Calculated properties

formula, system, method, remark, initial-state chemical shift of the O 1s binding energy from its mean in the defect-free film [eV], initial-state O 1s core-level binding energy shift relative to the same atom in the defect-free structure [eV]
amorphous In-Zn oxide (In:Zn = 2:1), "O atom (bonded to 2 In and 2 Zn; 3.14 Å from the defect) at an O vacancy holding one H (charge +1; as H on metal; the missing O was bonded to 4 In; nearest metals In at 1.9 Å, In at 2.1 Å, In at 2.4 Å, In at 2.6 Å and In at 3.3 Å)", DFT-r2SCAN, "not checked against measurements; a learned potential made the glass; without the cell's charged background, about 0.2 eV higher per unit of positive charge; with the core hole its sign may differ", -0.32, 0.05
amorphous indium gallium zinc oxide with an atomic ratio of In:Ga:Zn = 3:2:1, "O atom (bonded to 2 In and 1 Ga; 2.87 Å from the defect) at an O vacancy holding two H (charge +2; as one H on metal and a hydroxyl; the missing O was bonded to 2 In, 1 Ga and 1 Zn; nearest metals Zn at 1.8 Å, Ga at 1.9 Å, In at 2.8 Å, In at 2.8 Å and In at 3.2 Å)", DFT-r2SCAN, "not checked against measurements; a learned potential made the glass; without the cell's charged background, about 0.2 eV higher per unit of positive charge; with the core hole its sign may differ", 0.04, 0.12